Simulation summary

* orthorhombic PrMgSn [Pnma, orthorhombic]: r2SCAN nearest neighbours (Mg–Sn) 2.90 Å, nearest neighbours (Pr–Sn) 3.31 Å
* triclinic Y[B(OH)4](SO4)·2H2O [P-1, triclinic]: r2SCAN+rVV10 nearest neighbours (H–O) 0.97 Å, nearest neighbours (B–O) 1.45 Å, nearest neighbours (S–O) 1.47 Å, nearest neighbours (Y–O) 2.27 Å
* monoclinic NaLiSb2S4 [C2, monoclinic]: r2SCAN nearest neighbours (Sb–S) 2.45 Å, nearest neighbours (Li–S) 2.68 Å, nearest neighbours (Na–S) 2.85 Å
* rhombohedral Rb2AlPu3O12 [R-3m, rhombohedral]: r2SCAN nearest neighbours (Al–O) 1.89 Å, nearest neighbours (Pu–O) 1.90 Å, nearest neighbours (Rb–O) 3.22 Å
* tetragonal ordered In0.75Ga0.25 [P4/mmm, tetragonal]: r2SCAN nearest neighbours (In–Ga) 3.15 Å, nearest neighbours (In–In) 3.19 Å
* rhombohedral Mg4PdAg2 [R-3m, rhombohedral]: r2SCAN nearest neighbours (Mg–Ag) 2.74 Å, nearest neighbours (Mg–Pd) 2.81 Å
* cubic MgZrNiZn [F-43m, cubic]: r2SCAN nearest neighbours (Mg–Ni) 2.75 Å, nearest neighbours (Mg–Zn) 2.75 Å, nearest neighbours (Zr–Ni) 2.75 Å
* monoclinic Sc6Si2PSe3 [C2/m, monoclinic]: r2SCAN nearest neighbours (Sc–P) 2.65 Å, nearest neighbours (Sc–Si) 2.65 Å, nearest neighbours (Sc–Se) 2.77 Å
* UPtSn [F-43m]: r2SCAN nearest neighbours (Pt–Sn) 2.89 Å, nearest neighbours (U–Pt) 2.89 Å
* monoclinic RbBeScSe3 [P2_1/m, monoclinic]: r2SCAN+rVV10 nearest neighbours (Be–Se) 2.20 Å, nearest neighbours (Sc–Se) 2.65 Å, nearest neighbours (Rb–Se) 3.38 Å
* monoclinic Cs2PaSnTe4 [P2/m, monoclinic]: r2SCAN+rVV10 nearest neighbours (Pa–Te) 3.06 Å, nearest neighbours (Sn–Te) 3.19 Å, nearest neighbours (Cs–Te) 3.75 Å
* monoclinic LiGeTaO5 [C2/c, monoclinic]: r2SCAN nearest neighbours (Ge–O) 1.75 Å, nearest neighbours (Li–O) 1.95 Å, nearest neighbours (Ta–O) 1.95 Å
* orthorhombic Sr4GaSi3 [Pmm2, orthorhombic]: r2SCAN nearest neighbours (Si–Si) 2.51 Å, nearest neighbours (Ga–Si) 2.55 Å, nearest neighbours (Sr–Si) 3.28 Å, nearest neighbours (Sr–Ga) 3.29 Å
* hexagonal Hf4ZnAlC2 [P-6m2, hexagonal]: r2SCAN nearest neighbours (Hf–C) 2.26 Å, nearest neighbours (Hf–Zn) 2.96 Å, nearest neighbours (Hf–Al) 3.00 Å
* YPd5Si [P4/mmm]: r2SCAN nearest neighbours (Pd–Si) 2.45 Å, nearest neighbours (Y–Pd) 2.84 Å
* rhombohedral BaSrCoWO6 [R3m, rhombohedral]: r2SCAN+U nearest neighbours (W–O) 1.92 Å, nearest neighbours (Co–O) 2.10 Å, nearest neighbours (Sr–O) 2.83 Å, nearest neighbours (Ba–O) 2.84 Å
* monoclinic Ba2YPuO6 [C2/m, monoclinic]: r2SCAN nearest neighbours (Pu–O) 2.14 Å, nearest neighbours (Y–O) 2.25 Å, nearest neighbours (Ba–O) 2.70 Å
* orthorhombic Sc5SbTe4 [Immm, orthorhombic]: r2SCAN+rVV10 nearest neighbours (Sc–Sb) 2.88 Å, nearest neighbours (Sc–Te) 2.93 Å
* tetragonal LaAsO4 (lanthanum arsenate) [I4_1/amd, tetragonal]: r2SCAN nearest neighbours (As–O) 1.69 Å, nearest neighbours (La–O) 2.46 Å
* cubic ScCoSb [F-43m, cubic]: r2SCAN nearest neighbours (Co–Sb) 2.64 Å, nearest neighbours (Sc–Co) 2.64 Å
* CaMnGe2 [P21/m]: r2SCAN nearest neighbours (Mn–Ge) 2.43 Å, nearest neighbours (Ge–Ge) 2.50 Å, nearest neighbours (Ca–Ge) 3.07 Å
* CsLiCl2F8 [C2/m]: r2SCAN nearest neighbours (Cl–F) 1.80 Å, nearest neighbours (Li–F) 1.97 Å, nearest neighbours (Cs–F) 2.99 Å
* monoclinic PuBr4 (plutonium tetrabromide) [C2/m, monoclinic]: r2SCAN+rVV10 nearest neighbours (Pu–Br) 2.64 Å
* tetragonal FePd5P [P4/mmm, tetragonal]: r2SCAN nearest neighbours (Pd–P) 2.41 Å, nearest neighbours (Fe–Pd) 2.75 Å